Y2Pt [Pnma], (001) surface plane | DFT (r2SCAN) | work function Φ: 2.81 eV
Sc5SbTe5 [C2/m] | r²SCAN+rVV10 | heat of formation: -1.37 eV/atom
CsNaSe [P4/nmm] | r²SCAN+rVV10 | bulk modulus K: 22 GPa
NiRhO3 [R3c] | DFT (r2SCAN) | elastic shear modulus: 100 GPa | Young's modulus (Y): 263 GPa
Mo3Ga3Ge2As [C2], (201) surface | r²SCAN+rVV10 | work function Φ: 4.48 eV
CuGaTe2 [Pna21], (100) surface plane | r²SCAN+rVV10 | surface energy: 0.47 J/m²
LiBaAl3N4 [P-1], (12-2) surface plane | r²SCAN+rVV10 | surface energy: 1.35 J/m²
Ga2TiIr3O12 [Cmmm] | DFT (r2SCAN) | bulk modulus K: 242 GPa